Computed values

monoclinic ThSiP4 (space group P21, no. 4); r2SCAN; density: 5.28 g/cc; atomisation energy per atom: 4.65 eV per atom; electronic density of states at the Fermi level N(E_F): 0.019 per eV per atom